Computed values

Formula	Symmetry	Functional	Remark	3D Cl vacancy migration barrier [eV]
CdFeCl4	P-42c, no. 112	a search for hops corrected by DFT (r2SCAN+U+rVV10 and a learned potential, which alone relaxed some or all structures)	-	0.673
Na2FeCl4	Pbam, no. 55	a search for hops corrected by DFT (r2SCAN+U+rVV10 and a learned potential, which alone relaxed some or all structures)	here with no correction for the supercell's size	0.817